Calculated properties

DFT-PBEsol predicts that TiV₁₃Co₂ (No. 8) (distant dopant pair) (remark: doubtful: the cells may differ in a second way, such as a distortion that only some of them made, so their differences needn't come from the stated change) has a defect pairing energy (negative when pairing is favourable) of -0.323 eV.

N12 gives Ag₂CuSn₂ (No. 69) a density of states N(E) averaged over approximately E_F ± 0.4 eV of 0.380 states/eV per atom.

DFT-HSE06 predicts that a neutral Ge monovacancy (V_{Ge}) in Co₃Ga₂Ge (No. 65) (24 atoms per supercell, pure elements as reference) (remark: doubtful: it includes the strain energy of another functional's geometry) has a formation energy E_f of 2.04 eV.

r2SCAN-L predicts that Te substituting for Sb in In2Al2P3Sb (R3m) (1 in 4) (remark: doubtful: it includes the strain energy of another functional's geometry) has an energy of substitution of 0.05 eV.

HISS predicts that TiNi₃Zn₂ (No. 164) has a density of states N(E) averaged over approximately E_F ± 0.4 eV of 0.470 states/eV per atom.

DFT-PBEsol predicts that a Si-for-As substitution (Si_{As}) in Ti₄N₂AsSb (No. 187) (substitution level 1/4) has an energy of substitution of 0.81 eV.

DFT-PBEsol predicts that the (110) surface of Sc5ZrAu4 (P4/mmm) (9.4 Å film) has an electron work function of 3.61 eV.

DFT-HSE06 predicts that Sn substituting for Al in GaAl2C (P63/mmc) (1 in 36) (remark: doubtful) has an energy of substitution of 1.91 eV.